Calculated properties

## YPtCuGa2 in P4/nmm, zirconium incorporated on the yttrium sublattice, on 1 of 6 sublattice sites
PBEsol results
remark: doubtful: it relaxed to a cell whose proportions differ from the given one's by over 8%
density of states within about 0.4 eV of the Fermi energy: 0.531 states/eV per atom

## Rb2K2OBr2 in I4/mmm
LDA results
me*: 0.34 m0

## Ru2Cl5I in Amm2, neutral chlorine vacancy (site 3 of 3), calculated in a cell of 32 atoms
HSE06 results
remark: doubtful: the result may owe much to the strain of another method's geometry
density of states within about 0.4 eV of the Fermi energy: 0.272 states/eV per atom

## YTaAl(100) surface in P4/nmm, t_film = 10.1 Å
HSE06 results
remark: doubtful: it includes the strain energy of another functional's geometry
surface energy: 1.75 J/m2

## Sc3Ru2Co(010) surface in Cmmm, t_film = 19.9 Å
PBEsol results
surface energy: 2.15 J/m2

## La2Au4Ga3Sb in P-4m2, neutral Ga-on-La antisite, 30-atom cell
r²SCAN results
avg. 1NN radial relaxation around the defect (+ outward, − inward): 0.020 Å
maximum host-atom displacement: 0.165 Å

## SrFeN2(001) surface in P21/c, t_film = 12.3 Å
LDA results
remark: doubtful: it includes the strain energy of another functional's geometry
surface energy: 1.26 J/m2

## Mg3Y2Au4 in P-3m1
optB88-vdW results
theoretical energy gap: 0.00 eV

## Sc2GaAl2N5 in R3m, neutral scandium vacancy (site 2 of 2), supercell size: 40 atoms, reference: pure elements
optB88-vdW results
remark: doubtful: it includes the strain energy of another functional's geometry
ΔEf: 8.42 eV

## SnPt3S4Se4 in P-3m1
r²SCAN+D3(BJ) results
a: 3.658 Å
cell parameter along the c axis: 21.63 Å

## Tl2Au4S3 in Pmmn, cadmium incorporated on the gold sublattice (site 2 of 2), on 1 of 16 sublattice sites
r²SCAN results
theoretical maximum gap around the Fermi energy: 1.272 eV
theoretical HOMO-LUMO gap: 0.000 eV
lab value: undoped Tl2Au4S3 (phase not stated): band gap 1.63 eV (direct)

## SrPdF6 in R-3m, (11-20) surface, 3.6 Å film
HISS results
theoretical Eg (direct): 5.588 eV

## LaYBi(100) surface in P4/nmm, t_film = 6.9 Å
HISS results
density of states within about 0.2 eV of the Fermi energy: 1.024 states/eV per atom

## K2BC3N3(010) surface in Fdd2, t_film = 13.3 Å
r²SCAN results
ionization potential (IP): 3.88 eV

## Ta3W2Mo3 in Immm
TASK results
density of states within about 0.2 eV of the Fermi energy: 0.424 states/eV per atom

## CaMg5La2(100) surface in I4/mmm, t_film = 12.4 Å
r²SCAN+SOC results
remark: doubtful: it includes the strain energy of another functional's geometry
surface energy: 0.74 J/m2

## Mg2HgSe3(010) surface in Cc, t_film = 19.1 Å
HSE06 results
theoretical Eg (direct): 2.380 eV

## SrTeO4(010) surface in P2/c, t_film = 18.1 Å
r²SCAN+rVV10 results
E_vac − E_CBM: 3.31 eV

## HfTiGe in I4/mmm, neutral boron interstitial defect, calculated in a cell of 30 atoms
HSE06 results
density of states within about 0.4 eV of the Fermi energy: 0.522 states/eV per atom

## D019 WIr3
vdW-DF2 results
density of states within about 0.4 eV of the Fermi energy: 0.711 states/eV per atom

## WIr8 in I4/mmm
LDA results
remark: doubtful: it includes the strain energy of another functional's geometry
ΔHf: -0.15 eV/atom

## ScCo4Sb2(100) surface in P42/mnm, t_film = 7.3 Å
r²SCAN results
workfunction: 4.43 eV

## W3MoS3Te5 in P1, neutral tungsten vacancy (site 1 of 3), calculated in a cell of 24 atoms
rVV10 results
theoretical HOMO-LUMO gap: 0.000 eV

## angelellite (Fe4As2O11), neutral oxygen vacancy (site 2 of 6), supercell size: 34 atoms, reference: pure elements
optB88-vdW results
remark: not the ground state; doubtful: it includes the strain energy of another functional's geometry
ΔEf: 1.66 eV